First-principles data

r2SCAN predicts that Cu2Au4O3 [Amm2] has an E_f of -0.3 eV atom⁻¹.
r2SCAN+U gives LaMnHfO5 [P31m] an E_f of -3.3 eV atom⁻¹.
r2SCAN predicts that BaAlRhO4 [P21/m] has an E_f of -2.4 eV atom⁻¹.
r2SCAN+rVV10 predicts that Ag3ZrNbS5 [P3] has an E_f of -0.9 eV atom⁻¹.